DFT results

## CdRhGe₃ (space group I4mm)
PET-OMat-S (machine-learned potential) results
B0: 78 GPa